Calculated properties

monoclinic Ti3HCl5 in Cm, no. 8 by rev-vdW-DF2 -> net magnetic moment 0.00 μB/atom
CrRhO3 in R-3 by r2SCANh -> net magnetic moment 0.00 μB/atom
triclinic CaBi6O4(PO4)4 in P-1, no. 2 by DFT-r2SCAN -> net magnetic moment 0.00 μB/atom
monoclinic BiSi3Te6 in C2/m, no. 12 by r2SCAN+rVV10 -> net magnetic moment 0.00 μB/atom
orthorhombic Ca2LaMoO5N in Cmc21, no. 36 by DFT-r2SCAN -> net magnetic moment 0.00 μB/atom
cubic ScCu4Al in F-43m, no. 216 by DFT (LDA) -> net magnetic moment 0.00 μB/atom
Ag2HgSnTe4 in I-42m by r2SCAN+rVV10 -> net magnetic moment 0.00 μB/atom
orthorhombic TiNbTe4 in Cmcm, no. 63 by r2SCAN+D4 -> net magnetic moment 0.00 μB/atom